Simulation summary

| compound | case | theory | remark | ΔETS relative to the clean surface (gas-phase reference for both) [eV] |
|---|---|---|---|---|
| the reaction RuO(cymene)* → Ru(cymene)* + O* on Ru(10-15) precovered with 8.9 O per nm² | 1.69 nm² cell, cymene: p-cymene | RPBE//rev-vdW-DF2 | the layer has a lower arrangement that the search missed; the search may have missed a lower arrangement of the layer; the clean surface was searched harder than the layer; it binds differently on the clean surface; the clean surface's cell may differ in width; the top lies below the separated reactants or products | 0.92 |